{"compound": "amorphous InGaZnO4 with 6.9 OH per nm²", "system": "band of the bend of OH bonded to Hf and In (the higher in wavenumber of 2 such; one mode per cell) at the reacting site before the step O-H* + O-HfCl3* → (O)2HfCl2* + HCl (earlier: HfCl4 binds at O-H and loses Cl as HCl), 1.2 nm² cell", "method": "PBEsol", "remark": "such values missed their lab check in r2SCAN+rVV10; one small patch, and a learned potential made the glass", "harmonic vibrational wavenumber ν̃ [cm^-1]": 1178}
{"compound": "OH-terminated α-cristobalite SiO2(101) with 4.9 single Si-OH groups per nm²", "system": "loss peak (mostly the symmetric C-H stretch of CH3 bonded to N) in the infrared difference spectrum (after less before, reacting groups only, field normal to the surface, 20 cm-1 line width) of the step O-Hf(C5H5)(NMe2)(OH)* + H2O → O-Hf(C5H5)(OH)2* + HNMe2 (earlier: HfCp(NMe2)3 binds at O-H and loses NMe2 as HNMe2, then H2O replaces the grafted group's NMe2 with OH, releasing HNMe2), cell area 1.6 nm²", "method": "r²SCAN+rVV10", "remark": "such values missed their lab check in r2SCAN+rVV10; the product may have lower forms", "harmonic vibrational wavenumber ν̃ [cm^-1]": 2947}
{"compound": "p(2×2) asymmetric-dimer phase of bare Ge(100)", "system": "band of the rock of CH3 bonded to Si (mixed with the antisymmetric Si-C stretch of CH3 bonded to Si; the 3rd highest in wavenumber of 3 such; 2 modes per cell) at the reacting site after the step SiMe3(NMe2) → SiMe3* + NMe2*, cell area 1.3 nm²", "method": "rev-vdW-DF2", "remark": "the product may have lower forms", "intensity-weighted ⟨ν̃_harm⟩ [cm^-1]": 672}
{"compound": "hydroxylated m-HfO2(-111) surface (OH coverage: 2.3 nm⁻² terminal, 2.3 nm⁻² bridging)", "system": "band of the O-H stretch of hydrogen-bonded OH bonded to two Hf (one mode per cell) at the reacting site before the step O-H* + InMe3 → O-InMe2* + CH4, cell area 1.3 nm²", "method": "rev-vdW-DF2", "remark": "such values missed their lab check in r2SCAN+rVV10", "harmonic vibrational wavenumber ν̃ [cm^-1]": 2949}
{"compound": "Ru(0001), with a quarter layer of O in hcp hollows (2×2)", "system": "band of the skeletal bend at N bonded to two C and two Ru (mixed with the rock of CH3 bonded to N; symmetric Ru-N stretch of N bonded to two C and two Ru; the highest in wavenumber of 3 such; one mode per cell) at the reacting site after the step Ti(NMe2)4 → Ti(NMe2)3* + NMe2*, cell area 1.0 nm²", "method": "r²SCAN+rVV10", "remark": "such values missed their lab check in r2SCAN+rVV10; the product may have lower forms", "harmonic vibrational wavenumber ν̃ [cm^-1]": 526, "harmonic frequency with H replaced by D [cm^-1]": 450}
{"compound": "hexagonal lanthanum oxide", "space_group": "P-3m1", "system": "nearest-neighbor Hf_La–N_O pair, charge 0, at a 4-fold site of O, C3v symmetry, local vibrational mode: the 2nd highest of 3, mainly a stretch of Hf-N", "method": "RPBE at r²SCAN's lattice", "remark": "its lab check passed, but had no case like this", "ω_harm [cm^-1]": 572}
{"compound": "4H-silicon carbide", "system": "nearest-neighbor Sc_Si–O_i pair, 4H polytype, charge -1, Cs symmetry, local vibrational mode: the highest of 3, an asymmetric C-O-Si stretch", "method": "PBEsol at r²SCAN's lattice", "ω_harm [cm^-1]": 1209}
{"compound": "otherwise H-passivated (110) surface of Si", "system": "band of the Si-H stretch of SiH bonded to three Si (mixed with the antisymmetric Ge-H stretch of GeH3 bonded to Ge; 2 modes per cell) at the reacting site after the step Ge2H6(g) → GeH3* + GeH3* (at two bonded surface atoms (bare Ge and bare Ge)), cell area 1.3 nm²", "method": "rev-vdW-DF2", "remark": "the product may have lower forms", "intensity-weighted ⟨ν̃_harm⟩ [cm^-1]": 2095}
{"compound": "hexagonal germanium dioxide", "system": "nearest-neighbor Y_Ge–H_i pair, charge 0, C1 symmetry, local vibrational mode: the 2nd highest of 4, a bend or wag of H across its bond to O", "method": "r2SCAN", "ω_harm [cm^-1]": 1135, "harmonic vibrational frequency (72-site supercell, single k-point) [cm^-1]": 1155, "ω_harm (¹⁶O→¹⁸O, one O at 0.98 Å from defect H) [cm^-1]": 1131}
{"compound": "hafnon (hafnium silicate)", "system": "nearest-neighbor N_O–Si_Hf pair, charge 0, Cs symmetry, local vibrational mode: the 3rd highest of 3, mostly of atoms other than the defect's Si and N, in a phonon gap", "method": "RPBE at r²SCAN's lattice", "remark": "its lab check passed, but had no case like this; may depend on the cell's size and k-points; may lie within the host's longitudinal optical band", "ω_harm [cm^-1]": 680}
{"compound": "indium phosphide", "system": "nearest-neighbor Be_In–P_In pair, charge -1, Cs symmetry, local vibrational mode: the highest of 13 found about its light atoms", "method": "RPBE at r²SCAN's lattice", "remark": "further local modes may be missing; the cell may be too small", "harmonic vibrational frequency (64-site supercell, single k-point) [cm^-1]": 497}
{"compound": "2H-tungsten diselenide", "system": "nearest-neighbor N_Se–V_Se pair, 2H polytype, at the measured lattice, charge -1, C1 symmetry, local vibrational mode: the 2nd highest of 4", "method": "r2SCAN", "remark": "the ground state's spin is unsure", "ω_harm [cm^-1]": 588, "harmonic vibrational frequency with the defect's ¹⁴N replaced by ¹⁵N [cm^-1]": 569}
{"compound": "gallium nitride", "system": "nearest-neighbor Al_Ga–Be_Ga pair, charge 0, Cs symmetry, local vibrational mode: the highest of 8", "method": "r2SCAN", "remark": "may lie within the host's longitudinal optical band", "ω_harm [cm^-1]": 756}
{"compound": "aluminum nitride", "system": "nearest-neighbor Li_Al–Si_Al pair, charge -1, C1 symmetry, local vibrational mode: the only one, mainly a stretch of N-Si", "method": "HSE06 at r²SCAN's lattice", "remark": "may lie within the host's longitudinal optical band", "ω_harm [cm^-1]": 937}
{"compound": "magnesium oxide", "system": "nearest-neighbor N_O–V_Mg pair, charge +1, Cs symmetry, local vibrational mode: the only one, mainly a stretch of O-N", "method": "r2SCAN", "remark": "its lab check passed, but had no case like this", "ω_harm [cm^-1]": 1152, "harmonic vibrational frequency with the defect's ¹⁴N replaced by ¹⁵N [cm^-1]": 1131, "ω_harm (¹⁶O→¹⁸O, one O at 1.32 Å from defect N) [cm^-1]": 1123}
{"compound": "diamond (carbon)", "system": "nearest-neighbor Sn_C–C_i pair, charge -2, Cs symmetry, local vibrational mode: the 5th highest of 6 found about its light atoms, mostly of atoms other than the defect's C", "method": "r2SCAN", "remark": "the defect has a further local mode, which wasn't calculated", "ω_harm [cm^-1]": 1415, "harmonic vibrational wavenumber after ¹²C → ¹³C isotopic substitution of the defect's C [cm^-1]": 1414}